Computed values

formula & space group & system & theory & remark & result & measured \\
\hline
In$_{2}$HgTe$_{2}$ & P$\bar{1}$, No. 2 & - & HSE06 & - & density of states N(E) averaged over approximately E$_{F}$ ± 0.4 eV 0.306 states/eV per atom & - \\
HfIr$_{3}$B$_{4}$ & P$\bar{3}$, No. 147 & neutral point defect v$_{\mathrm{Ir}}$, relative to the pure elements, supercell of 48 atoms & r2SCAN & - & defect formation enthalpy ΔH$_{f}$ 2.45 eV & - \\
ordered HfS$_{0.6}$Se$_{1.4}$ & P3m1, No. 156 & point defect Te$_{\mathrm{S}}$ (site 1 of 3), 1 out of 9 & PBE0-1/3 & - & computed largest gap near E$_{F}$ 2.338 eV; computed HOMO-LUMO gap 2.338 eV & - \\
Se (elemental selenium) & P2$_{1}$2$_{1}$2$_{1}$, No. 19 & - & HSE06+D3(BJ) & - & computed largest gap near E$_{F}$ 2.299 eV; computed HOMO-LUMO gap 2.299 eV & Se (gray, helical chains, P3121): band gap 1.84 eV \\
Ag$_{8}$Al$_{3}$ & C2/m, No. 12 & neutral point defect Al$_{\mathrm{Ag}}$ (site 3 of 4), supercell size: 33 atoms, chemical potential limit: Al-rich & MS1 & doubtful: it includes the strain energy of another functional's geometry & defect formation enthalpy ΔH$_{f}$ -0.24 eV & - \\
CaYAuGe & F$\bar{4}$3m, No. 216 & - & r2SCAN & - & unit-cell parameter a 7.184 Å; mass per unit volume 7.141 g/cc; average nearest-neighbor distance 3.111 Å; shortest interatomic distance 3.111 Å & - \\
CaRuP & - & slab model of the (100) surface, about 12 Å thick, orientation given in the ordered crystal's axes, with strontium in place of the outermost calcium & HSE12 & - & computed band gap 0.00 eV & - \\
BiSb$_{5}$Te$_{9}$ & P3m1, No. 156 & neutral point defect v$_{\mathrm{Te}}$ (site 1 of 9), relative to the pure elements, supercell of 45 atoms & rev-vdW-DF2 & - & defect formation enthalpy ΔH$_{f}$ 1.50 eV & - \\
MnFe$_{2}$Ni & P4mm, No. 99 & (110) facet, 5.2 Å slab & HSE06 & - & E$_{vac}$ − E$_{F}$ 4.21 eV & - \\
HfWCr$_{4}$ & F$\bar{4}$3m, No. 216 & point defect Ti$_{\mathrm{Cr}}$, 1 out of 16 & BLYP & - & density of states N(E) averaged over approximately E$_{F}$ ± 0.4 eV 0.983 states/eV per atom & - \\
Ta$_{5}$VMo$_{4}$ & P4/mmm, No. 123 & - & PBEsol & - & softest optical mode frequency at q = 0 (negative if unstable) 43.93 cm-1 & - \\
ordered AgTe$_{0.5}$SSe$_{0.5}$ & Cc, No. 9 & - & HSE06 & - & computed largest gap near E$_{F}$ 2.379 eV; computed HOMO-LUMO gap 2.379 eV & - \\